Computed values

Formula, Space group, Case, Theory, Remark, E_f [eV atom⁻¹], measured
monoclinic Pt₃PdGe₂Si₂, #6, -, r2SCAN+rVV10, doubtful: it includes the strain energy of another functional's geometry, -0.57, -
dolomite-type BaB₂TiO₆, -, -, DFT (LDA), doubtful: it includes the strain energy of another functional's geometry, -3.14, -
Hf3Al3C5, P63/mmc, -, SevenNet-l3i5 (machine-learned potential), -, -0.65, -
rhombohedral TlGaSeTe, #160, -, MACE-MPA-0+D3(BJ) (machine-learned potential), -, -0.25, -
trigonal rhenium vanadium sulfide ReVS₄, #164, -, MACE-MPA-0 (machine-learned potential), doubtful: it includes the strain energy of another functional's geometry, -0.54, -
tetragonal Mn-Pt-Ni compound MnPtNi₆, #123, -, SevenNet-l3i5 (machine-learned potential), -, -0.07, -
tetragonal lead silicide Pb₃Si, #115, -, DFT (LDA), -, 0.38, -
orthorhombic lithium iron niobium oxide LiFeNbO₄, #74, magnetic ordering: ferromagnetic, DFT (LDA), doubtful: it includes the strain energy of another functional's geometry, -2.42, -
tetragonal calcium lanthanum silicide Ca₃LaSi₈, #115, -, DFT-PBE, -, -0.44, -
trigonal ScGe₂SbS₅, #156, -, DFT-PBE, doubtful: it includes the strain energy of another functional's geometry, -0.67, -
NbZr2O6, P-3m1, -, DFT-r2SCAN, -, -3.34, -
tetragonal chromium zirconium hafnium nitride CrZrHfN₃, #107, -, DFT-PBEsol, -, -1.48, -
rhombohedral potassium niobium sulfide KNbS₃, #160, -, SevenNet-l3i5+D3(BJ) (machine-learned potential), -, -1.06, -
trigonal ordered Mg₀.₂₅Zn₀.₇₅O, #156, -, PBEsol+D3, doubtful: it includes the strain energy of another functional's geometry, -1.78, -
tetragonal Fe-Pt-Co compound Fe₂PtCo, #139, -, SevenNet-0 (machine-learned potential), -, -0.12, -
tetragonal Ba-Sr-Bi compound Ba₃Sr₂Bi₃, #115, -, MACE-MPA-0 (machine-learned potential), -, -0.68, -
rock-salt niobium(III) nitride, -, -, PW91, -, -1.02, NbN (phase not stated): formation enthalpy -59 kcal/mol (298 K)
krieselite (Al₂GeO₄F₂), -, -, DFT-PBEsol, -, -2.83, -
monoclinic tungsten titanium silicide W₃TiSi₅, #8, -, DFT-PBEsol, -, -0.36, -
trigonal chromium titanium niobium nitride CrTiNbN₃, #164, "P3̄m1 configuration, 33% heteroatomic pairs", TPSS, doubtful: it includes the strain energy of another functional's geometry, -1.05, -
monoclinic HfNb₂GeO₈, #8, -, DFT-r2SCAN, doubtful: it includes the strain energy of another functional's geometry, -2.76, -
trigonal Nb₂O₃Se, #156, -, PBE+D3(BJ), -, -1.82, -
cubic potassium tungsten silver fluoride K₂WAgF₆, #225, -, DFT-PBE, "doubtful: a missing or small moment may come from starting with too little spin, or none", -2.08, -
monoclinic Co₃PtSiGe, #6, -, revPBE, doubtful: it includes the strain energy of another functional's geometry, -0.23, -